S at the Rh(111)/TiN(111) coincidence interface with N-terminated TiN, most stable solute position, Γ = 1/1.00 atoms/nm², 16:13 interface supercell, twisted by 13.9°, TiN lattice strained -0.4% and -0.4% / r2SCAN (remark: an idealized interface, with no sites tried inside the TiN) / shortest S-Rh distance from the solute 2.32 Å / shortest S-N distance from the solute 2.85 Å / Bader charge of the S solute -0.30 e / Voronoi volume of the S solute 12.7 Å³
S substituting for Rh at the Σ3 (111)[1-10] symmetric tilt grain boundary in CsCl-type RhAl, most stable site, one solute atom per 0.61 nm² / r2SCAN / shortest S-Rh distance from the solute 2.36 Å / shortest S-Al distance from the solute 2.56 Å / Voronoi volume of the S solute 14.9 Å³